Task: estimate the derived from displacements and Berry phases for the dielectric response (r2SCAN) result for orthorhombic Ca3NbO6 [Cmc21].
Answer: mean frequency of the polar vibrations 215 cm⁻¹

Q: What does derived from displacements and Berry phases for the dielectric response (r2SCAN+U) give for orthorhombic Ni5ZrO4(BO3)2 [Pmc21]?
A: The mean frequency of the polar vibrations is 205 cm⁻¹.

Q: What does derived from displacements and Berry phases for the dielectric response (r2SCAN) give for orthorhombic EuLu2O4 [Pnma]?
A: The mean frequency of the polar vibrations is 188 cm⁻¹.

Q: What does derived from displacements and Berry phases for the dielectric response (r2SCAN) give for triclinic Gd2Si2O7 [P-1]?
A: The mean frequency of the polar vibrations is 110 cm⁻¹.

Task: estimate the derived from displacements and Berry phases for the dielectric response (r2SCAN+U) result for monoclinic NaCaMgFeSi4O12 [C2].
Answer: mean frequency of the polar vibrations 255 cm⁻¹

Q: What does derived from displacements and Berry phases for the dielectric response (r2SCAN) give for orthorhombic Gd3FeO6 [Cmc21]?
A: The mean frequency of the polar vibrations is 228 cm⁻¹.

Q: What does derived from displacements and Berry phases for the dielectric response (r2SCAN) give for defect chalcopyrite MnGa2Se4?
A: The mean frequency of the polar vibrations is 169 cm⁻¹.

Task: estimate the derived from displacements and Berry phases for the dielectric response (r2SCAN+U) result for CaFeSi2O6 hedenbergite.
Answer: mean frequency of the polar vibrations 199 cm⁻¹

Task: estimate the derived from displacements and Berry phases for the dielectric response (r2SCAN) result for tetragonal FeVSbO6 [P42nm].
Answer: mean frequency of the polar vibrations 152 cm⁻¹

Q: What does derived from displacements and Berry phases for the dielectric response (r2SCAN) give for orthorhombic Gd3GaS6 [Cmc21]?
A: The mean frequency of the polar vibrations is 173 cm⁻¹.

Task: estimate the derived from displacements and Berry phases for the dielectric response (r2SCAN+U) result for rhombohedral Bi2MgMnO6 [R3].
Answer: mean frequency of the polar vibrations 118 cm⁻¹

Q: What does derived from displacements and Berry phases for the dielectric response (r2SCAN) give for Gd6WO12 [R-3]?
A: The mean frequency of the polar vibrations is 169 cm⁻¹.